Compound  Case  Method  Remark  Result
amorphous indium gallium oxide with an atomic In:Ga ratio of 2:1  mean spectrum of 8 random O atoms, defect-free, melt-quenched sample 3, broadened by 1 eV, energy scale aligned to the experimental peak of ZnO  r2SCAN with a full core hole  such values missed their lab check; a learned potential made the glass  onset of the O K-edge absorption (where the cross-section reaches 0.25 Mb) 531.49 eV; centroid of the O K-edge absorption (over 528 to 548 eV) 538.36 eV; peak energy of the O K-edge absorption (1st of 2 peaks) 533.3 eV; peak energy of the O K-edge absorption (2nd of 2 peaks) 538.8 eV
amorphous gallium zinc oxide with an atomic Ga:Zn ratio of 5:1  O atom (neighbours Ga at 1.80 Å (which has 4 O), Ga at 1.86 Å (4 O), Zn at 1.99 Å (4 O)), defect-free, melt-quenched sample 3, broadened by 1 eV, energy scale aligned to the experimental peak of ZnO  LAK with a full core hole on r2SCAN geometries  such values missed their lab check; a learned potential made the glass  onset of the O K-edge absorption (where the cross-section reaches 0.25 Mb) 532.39 eV; centroid of the O K-edge absorption (over 528 to 548 eV) 538.68 eV; peak energy of the O K-edge absorption (1st of 3 peaks) 534.2 eV; peak energy of the O K-edge absorption (2nd of 3 peaks) 535.5 eV; peak energy of the O K-edge absorption (3rd of 3 peaks) 544.3 eV
amorphous indium gallium oxide with an atomic In:Ga ratio of 1:2  O atom (neighbours Ga at 1.88 Å (which has 4 O), Ga at 1.88 Å (5 O), In at 2.20 Å (5 O); 2.26 Å from the defect) at an O vacancy (charge +2; the missing O was bonded to 2 In and 2 Ga; nearest metals In at 2.0 Å, Ga at 2.3 Å, Ga at 2.4 Å, In at 2.5 Å and In at 3.5 Å), convolved with a 1 eV broadening function, energies calibrated on the observed peak of ZnO  r2SCAN with half a core hole  such values missed their lab check; a learned potential made the glass  onset of the O K-edge absorption (where the cross-section reaches 0.25 Mb) 532.00 eV; centroid of the O K-edge absorption (over 528 to 548 eV) 539.25 eV; peak energy of the O K-edge absorption (1st of 3 peaks) 535.6 eV; peak energy of the O K-edge absorption (2nd of 3 peaks) 539.0 eV; peak energy of the O K-edge absorption (3rd of 3 peaks) 544.8 eV
In-Ga-Zn oxide (amorphous, 4:1:1 metal atomic ratio)  O atom (neighbours In at 2.10 Å (which has 5 O), In at 2.12 Å (6 O), In at 2.16 Å (6 O), In at 2.24 Å (6 O)), defect-free, melt-quenched sample 2, broadened by 1 eV, energy scale aligned to the experimental peak of ZnO  LAK with a full core hole on r2SCAN geometries  such values missed their lab check; a learned potential made the glass  onset of the O K-edge absorption (where the cross-section reaches 0.25 Mb) 531.72 eV; centroid of the O K-edge absorption (over 528 to 548 eV) 538.54 eV; peak energy of the O K-edge absorption (1st of 4 peaks) 533.2 eV; peak energy of the O K-edge absorption (2nd of 4 peaks) 536.7 eV; peak energy of the O K-edge absorption (3rd of 4 peaks) 539.1 eV; peak energy of the O K-edge absorption (4th of 4 peaks) 546.6 eV
amorphous In-Zn oxide (In:Zn = 1:3)  O atom (neighbours Zn at 1.89 Å (which has 4 O), In at 2.06 Å (4 O), In at 2.30 Å (6 O), Zn at 2.43 Å (5 O)), defect-free, quenched sample 7, 1 eV broadening, energy scale calibrated to ZnO's measured peak  r2SCAN with half a core hole  such values missed their lab check; a learned potential made the glass  onset of the O K-edge absorption (where the cross-section reaches 0.25 Mb) 530.70 eV; centroid of the O K-edge absorption (over 528 to 548 eV) 538.14 eV; peak energy of the O K-edge absorption (1st of 4 peaks) 533.3 eV; peak energy of the O K-edge absorption (2nd of 4 peaks) 536.4 eV; peak energy of the O K-edge absorption (3rd of 4 peaks) 540.5 eV; peak energy of the O K-edge absorption (4th of 4 peaks) 542.9 eV
In-Ga-Zn oxide (amorphous, 10:1:1 metal atomic ratio)  O atom (of those within 4 Å) whose 1s level changes most at an O vacancy (charge +2)  r2SCAN with half a core hole  such values missed their lab check; a learned potential made the glass; some sites aren't minima in HSE06; some sites include a lasting rearrangement of the glass  onset of the O K-edge absorption (where the cross-section reaches 0.25 Mb, with 1 eV broadening, calibrated to ZnO's measured peak, mean over the 8 sites where it's bonded to 3 In and 1 Zn) 531.02 eV; onset of the O K-edge absorption (where the cross-section reaches 0.25 Mb, with 1 eV broadening, calibrated to ZnO's measured peak, mean over the 10 sites where it's bonded to 4 In) 531.13 eV; centroid of the O K-edge absorption (over 528 to 548 eV, with 1 eV broadening, calibrated to ZnO's measured peak, mean over 33 sites) 538.30 eV; centroid of the O K-edge absorption (over 528 to 548 eV, with 1 eV broadening, calibrated to ZnO's measured peak, lowest of 33 sites) 537.62 eV; centroid of the O K-edge absorption (over 528 to 548 eV, with 1 eV broadening, calibrated to ZnO's measured peak, highest of 33 sites) 538.74 eV; scatter (1σ) of the centroid of the O K-edge absorption (over 33 sites) 0.30 eV
In-Ga-Zn oxide (amorphous, 3:2:1 metal atomic ratio)  O atom (neighbours Ga at 1.92 Å (which has 3 O), In at 2.13 Å (6 O), In at 2.16 Å (5 O); 3.0 Å from the defect) at an O vacancy (charge 0; the missing O was bonded to 3 In and 1 Ga; nearest metals Ga at 1.4 Å, In at 1.8 Å, In at 2.3 Å, In at 2.9 Å and Ga at 3.7 Å), convolved with a 1 eV broadening function, energies calibrated on the observed peak of ZnO  r2SCAN with half a core hole  such values missed their lab check; a learned potential made the glass; the structure isn't a minimum in HSE06  onset of the O K-edge absorption (where the cross-section reaches 0.25 Mb) 531.32 eV; centroid of the O K-edge absorption (over 528 to 548 eV) 538.45 eV; peak energy of the O K-edge absorption (1st of 3 peaks) 533.5 eV; peak energy of the O K-edge absorption (2nd of 3 peaks) 536.1 eV; peak energy of the O K-edge absorption (3rd of 3 peaks) 538.3 eV
amorphous In-Zn oxide (In:Zn = 1:2)  O atom (neighbours Zn at 1.88 Å (which has 3 O), In at 2.16 Å (5 O), In at 2.23 Å (6 O), In at 2.51 Å (6 O); 2.62 Å from the defect) at an O vacancy (charge +2; the missing O was bonded to 2 In and 2 Zn; nearest metals In at 2.2 Å, Zn at 2.3 Å, Zn at 2.4 Å, In at 2.6 Å and Zn at 3.4 Å), 1 eV broadening, energy scale calibrated to ZnO's measured peak  LAK with a full core hole on r2SCAN geometries  such values missed their lab check; a learned potential made the glass; includes a lasting rearrangement of the glass  onset of the O K-edge absorption (where the cross-section reaches 0.25 Mb) 530.84 eV; centroid of the O K-edge absorption (over 528 to 548 eV) 538.38 eV; peak energy of the O K-edge absorption (1st of 4 peaks) 533.1 eV; peak energy of the O K-edge absorption (2nd of 4 peaks) 537.6 eV; peak energy of the O K-edge absorption (3rd of 4 peaks) 539.2 eV; peak energy of the O K-edge absorption (4th of 4 peaks) 544.5 eV
amorphous In-Ga oxide (In:Ga = 3:1)  O atom (neighbours In at 2.04 Å (which has 5 O), In at 2.12 Å (6 O), In at 2.21 Å (6 O)), defect-free, quenched sample 8, 1 eV broadening, energy scale calibrated to ZnO's measured peak  r2SCAN with a full core hole  such values missed their lab check; a learned potential made the glass  onset of the O K-edge absorption (where the cross-section reaches 0.25 Mb) 531.00 eV; centroid of the O K-edge absorption (over 528 to 548 eV) 538.32 eV; peak energy of the O K-edge absorption (1st of 3 peaks) 532.9 eV; peak energy of the O K-edge absorption (2nd of 3 peaks) 537.5 eV; peak energy of the O K-edge absorption (3rd of 3 peaks) 545.5 eV
In-Ga-Zn oxide (amorphous, 5:1:3 metal atomic ratio)  O atom (neighbours Zn at 1.92 Å (which has 4 O), Zn at 2.06 Å (4 O), In at 2.13 Å (5 O), In at 2.37 Å (6 O); 2.03 Å from the defect) at an O vacancy (charge +2; the missing O was bonded to 1 In and 3 Zn; nearest metals Zn at 2.2 Å, In at 2.2 Å, Zn at 2.3 Å, Zn at 2.3 Å and In at 2.8 Å), convolved with a 1 eV broadening function, energies calibrated on the observed peak of ZnO  r2SCAN with a full core hole  such values missed their lab check; a learned potential made the glass  onset of the O K-edge absorption (where the cross-section reaches 0.25 Mb) 531.66 eV; centroid of the O K-edge absorption (over 528 to 548 eV) 538.18 eV; peak energy of the O K-edge absorption (1st of 3 peaks) 533.7 eV; peak energy of the O K-edge absorption (2nd of 3 peaks) 536.7 eV; peak energy of the O K-edge absorption (3rd of 3 peaks) 543.3 eV
amorphous indium zinc oxide with an atomic In:Zn ratio of 1:1  O atom (of a hydroxyl; neighbours In at 2.08 Å (which has 5 O), In at 2.32 Å (6 O), In at 2.39 Å (6 O); H at 1.013 Å; 1.01 Å from the defect) at interstitial H (charge +1; as a hydroxyl; nearest metals Zn at 2.5 Å, In at 2.6 Å, In at 2.6 Å, In at 2.7 Å and In at 3.1 Å), convolved with a 1 eV broadening function, energies calibrated on the observed peak of ZnO  LAK with a full core hole on r2SCAN geometries  such values missed their lab check; a learned potential made the glass; includes a lasting rearrangement of the glass  onset of the O K-edge absorption (where the cross-section reaches 0.25 Mb) 532.51 eV; centroid of the O K-edge absorption (over 528 to 548 eV) 539.65 eV; peak energy of the O K-edge absorption (1st of 3 peaks) 535.6 eV; peak energy of the O K-edge absorption (2nd of 3 peaks) 540.0 eV; peak energy of the O K-edge absorption (3rd of 3 peaks) 541.7 eV
low-density a-InGaZnO₄ model with ρ = 5.53 g·cm⁻³  O atom (neighbours Ga at 1.82 Å (which has 4 O), Ga at 1.86 Å (4 O), Zn at 2.02 Å (4 O); 2.41 Å from the defect) at an O vacancy (charge +2; the missing O was bonded to 3 Ga and 1 Zn; nearest metals Ga at 2.1 Å, Zn at 2.3 Å, Ga at 2.4 Å, Ga at 2.4 Å and Ga at 3.1 Å), convolved with a 1 eV broadening function, energies calibrated on the observed peak of ZnO  LAK with a full core hole on r2SCAN geometries  such values missed their lab check; a learned potential made the glass  onset of the O K-edge absorption (where the cross-section reaches 0.25 Mb) 532.48 eV; centroid of the O K-edge absorption (over 528 to 548 eV) 538.41 eV; peak energy of the O K-edge absorption (the only peak) 534.3 eV
amorphous In-Ga-Zn oxide (In:Ga:Zn = 2:3:1)  O atom (neighbours Ga at 1.79 Å (which has 4 O), In at 2.09 Å (6 O); 3.47 Å from the defect) at an O vacancy (charge +2; the missing O was bonded to 1 In, 1 Ga and 1 Zn; nearest metals In at 2.8 Å, Zn at 2.9 Å, Ga at 3.1 Å, In at 3.3 Å and Ga at 3.5 Å), 1 eV broadening, energy scale calibrated to ZnO's measured peak  LAK with a full core hole on r2SCAN geometries  such values missed their lab check; a learned potential made the glass; includes a lasting rearrangement of the glass  onset of the O K-edge absorption (where the cross-section reaches 0.25 Mb) 530.86 eV; centroid of the O K-edge absorption (over 528 to 548 eV) 538.23 eV; peak energy of the O K-edge absorption (1st of 3 peaks) 534.7 eV; peak energy of the O K-edge absorption (2nd of 3 peaks) 539.9 eV; peak energy of the O K-edge absorption (3rd of 3 peaks) 546.6 eV
amorphous gallium zinc oxide with an atomic Ga:Zn ratio of 2:1  O atom (neighbours Ga at 1.84 Å (which has 4 O), Ga at 1.94 Å (5 O), Zn at 2.03 Å (5 O), Zn at 2.15 Å (5 O)), defect-free, melt-quenched sample 2, broadened by 1 eV, energy scale aligned to the experimental peak of ZnO  r2SCAN with half a core hole  such values missed their lab check; a learned potential made the glass  onset of the O K-edge absorption (where the cross-section reaches 0.25 Mb) 532.80 eV; centroid of the O K-edge absorption (over 528 to 548 eV) 539.51 eV; peak energy of the O K-edge absorption (1st of 3 peaks) 535.1 eV; peak energy of the O K-edge absorption (2nd of 3 peaks) 537.1 eV; peak energy of the O K-edge absorption (3rd of 3 peaks) 542.4 eV
amorphous Ga-Zn oxide (Ga:Zn = 1:5)  O atom (neighbours Zn at 1.87 Å (which has 4 O), Ga at 1.87 Å (3 O), Zn at 1.91 Å (4 O); 2.42 Å from the defect) at an O vacancy (charge 0; the missing O was bonded to 1 Ga and 3 Zn; nearest metals Ga at 1.5 Å, Zn at 1.6 Å, Zn at 2.7 Å, Zn at 2.8 Å and Zn at 3.1 Å), 1 eV broadening, energy scale calibrated to ZnO's measured peak  r2SCAN with a full core hole  such values missed their lab check; a learned potential made the glass  onset of the O K-edge absorption (where the cross-section reaches 0.25 Mb) 531.91 eV; centroid of the O K-edge absorption (over 528 to 548 eV) 538.94 eV; peak energy of the O K-edge absorption (1st of 2 peaks) 536.3 eV; peak energy of the O K-edge absorption (2nd of 2 peaks) 545.6 eV
In-Ga-Zn oxide (amorphous, 2:1:3 metal atomic ratio)  O atom (neighbours Zn at 1.89 Å (which has 4 O), Ga at 2.10 Å (5 O), In at 2.19 Å (5 O), In at 2.37 Å (6 O), Zn at 2.50 Å (5 O)), defect-free, melt-quenched sample 5, broadened by 1 eV, energy scale aligned to the experimental peak of ZnO  LAK with a full core hole on r2SCAN geometries  such values missed their lab check; a learned potential made the glass  onset of the O K-edge absorption (where the cross-section reaches 0.25 Mb) 531.60 eV; centroid of the O K-edge absorption (over 528 to 548 eV) 538.43 eV; peak energy of the O K-edge absorption (1st of 2 peaks) 533.3 eV; peak energy of the O K-edge absorption (2nd of 2 peaks) 539.7 eV